First-principles data

r²SCAN ΔSCF on r²SCAN+rVV10 geometries gives a surface Co atom (bonded to 9 Co, and to O of the adsorbate; 0.1 Å above the adsorbate-free surface's top heavy atom) beside intact adsorbed tricarbonyl(1,3-cyclohexadiene)ruthenium on bare Co(0001) slab (coverage 1.19 per nm²) (remark: its lab check passed, but had no case like this; its calibration, in a metal, may not carry over; about the mean of a spin-split line) an E_B(Co 2p3/2) (E_F = 0, calibrated to one experimental line) of 778.24 eV.
PBEsol predicts that the band of the N-H stretch of weakly hydrogen-bonded NH bonded to Ga and Si (one mode per cell) at the reacting site after the step N-H* + SiMe3(NMe2) → N-SiMe3* + HNMe2 on GaN(10-10), with one NH2 on each top Ga and one H on each top N (1.0 nm² cell) (remark: another conformer than in r2SCAN+rVV10; the product may have lower forms) has a bond length averaged over the stretching bonds of 1.035 Å.